Simulation summary

- YAG (Al5Y3O12) in Ia-3d, substitutional antimony on the yttrium site (Sb_Y): DFT-r2SCAN distance from the Sb atom to its nearest neighbour, O (charge +2) 2.10 Å, displacement of the Sb atom from the lattice site (charge +2) 0.01 Å, distance from the Sb atom to its nearest neighbour, O (charge +1) 2.22 Å, displacement of the Sb atom from the lattice site (charge +1) 0.00 Å
- ZrHfO4 in P2_1, substitutional antimony on the zirconium site (Sb_Zr), an ordered alloy: DFT-HSE06 distance from the Sb atom to its nearest neighbour, O (charge +1) 1.94 Å, displacement of the Sb atom from the lattice site (charge +1) 0.19 Å, distance from the Sb atom to its nearest neighbour, O (charge -1) 2.09 Å, displacement of the Sb atom from the lattice site (charge -1) 0.17 Å
- Pb2ZrTiO6 in R3m, Sb on Pb's site, on the 3a site with 9 O neighbours at a mean 2.77 Å: DFT-HSE06 (remark: this charge state isn't settled) distance from the Sb atom to its nearest neighbour, O (charge +3) 1.94 Å, displacement of the Sb atom from the lattice site (charge +3) 0.64 Å, distance from the Sb atom to its nearest neighbour, O (charge +1) 2.01 Å, displacement of the Sb atom from the lattice site (charge +1) 0.39 Å, distance from the Sb atom to its nearest neighbour, O (charge 0) 2.01 Å, displacement of the Sb atom from the lattice site (charge 0) 0.36 Å
- wurtzite BeO in P63mc, Sb on Be's site: DFT-HSE06 distance from the Sb atom to its nearest neighbour, O (charge -3) 2.09 Å, displacement of the Sb atom from the lattice site (charge -3) 0.62 Å, distance from the Sb atom to its nearest neighbour, O (charge -4) 2.30 Å, displacement of the Sb atom from the lattice site (charge -4) 0.20 Å, distance from the Sb atom to its nearest neighbour, Be (charge -5) 2.31 Å, displacement of the Sb atom from the lattice site (charge -5) 0.12 Å
- ZrO2 in Pca21, Sb on Zr's site: DFT-HSE06 distance from the Sb atom to its nearest neighbour, O (charge +1) 1.95 Å, displacement of the Sb atom from the lattice site (charge +1) 0.22 Å, distance from the Sb atom to its nearest neighbour, O (charge -1) 2.08 Å, displacement of the Sb atom from the lattice site (charge -1) 0.19 Å
- zeta-Nb2O5, substitutional antimony on the niobium site (Sb_Nb): DD-RSH-CAM (remark: this charge state isn't settled) distance from the Sb atom to its nearest neighbour, O (charge -2) 1.94 Å, displacement of the Sb atom from the lattice site (charge -2) 0.15 Å
- argutite (GeO2), substitutional antimony on the germanium site (Sb_Ge): DFT-HSE06 distance from the Sb atom to its nearest neighbour, O (charge +1) 1.95 Å, displacement of the Sb atom from the lattice site (charge +1) 0.00 Å
- B4 ZnO, substitutional antimony on the zinc site (Sb_Zn): DFT-r2SCAN distance from the Sb atom to its nearest neighbour, O (charge +3) 1.91 Å, displacement of the Sb atom from the lattice site (charge +3) 0.03 Å, distance from the Sb atom to its nearest neighbour, O (charge +2) 1.99 Å, displacement of the Sb atom from the lattice site (charge +2) 0.01 Å, distance from the Sb atom to its nearest neighbour, O (charge +1) 2.05 Å, displacement of the Sb atom from the lattice site (charge +1) 0.16 Å